Calculated properties

DFT-PBEsol gives Nb substituting for La in tetragonal LaVO4 in I41/amd (1 in 6) a length of lattice vector a of 7.329 angstrom, a lattice constant c of 6.382 angstrom, a mean dopant–neighbour distance over the 8 closest atoms of 2.230 angstrom and a volumetric strain based on volume per atom of -4.344 %.